DFT results

InAlAsBi (P-4m2) | SCAN (remark: doubtful: it includes the strain energy of another functional's geometry) | ΔEf -0.18 eV per atom
WMo₂Al (Ama2, No. 40) | SCAN (remark: doubtful: it includes the strain energy of another functional's geometry) | ΔEf -0.20 eV per atom
Zr₂CoNi (P2₁/m, No. 11) | HSE06 hybrid DFT | ΔEf -0.25 eV per atom
Y₆C₂NO₃ (C2/m, No. 12) | SevenNet-0 (machine-learned potential) | ΔEf -1.96 eV per atom